DFT results

crystal	symmetry	system	theory	result
Hf2TiNbN4	Imma	ordered, space group Imma, 46% unlike pairs	DFT (r2SCAN)	volume 11 Å³ per atom
calcium iodide (CaI2)	Pnnm	-	DFT-PBEsol	shear modulus (Hill average) 8.55 GPa; Young's modulus (Hill average) 22.25 GPa; Poisson's ratio (Hill average) 0.301; longitudinal speed of sound in a polycrystal 2.711 km/s; transverse speed of sound in a polycrystal 1.446 km/s